First-principles data

Hg3Ag [Pmm2] by WC (remark: doubtful: it relaxed to a cell whose proportions differ from the given one's by over 8%) -> calculated E_g 0.00 eV
MgTiO3 [R32], R32 order with 12% unlike pairs by HSE06 -> calculated E_g 2.33 eV; vs experiment: MgTiO3 (geikielite, R-3): band gap 3.7 eV
ordered Hg0.5Zn0.5Se [Cm], uniaxial strain ε = -0.75% along [11-20] by r2SCAN -> calculated E_g 0.19 eV
TmAgSe2 [P-421m] by PBEsol -> calculated E_g 0.00 eV
Au6In2Ag [C2/m] by SG4 -> calculated E_g 0.00 eV
ordered In0.625Ga0.375Se0.875S0.125 [P3m1], (0001) plane strained biaxially by +2.4% by evGW@r2SCAN -> calculated E_g 1.22 eV
silicon (Si) [C2/m] by HSE06 -> calculated E_g 1.21 eV; vs experiment: Si (diamond, Fd-3m): band gap 1.11 eV (298 K)
AlTaSe4 [P2/m] by HSE06+D3(BJ) -> calculated E_g 0.00 eV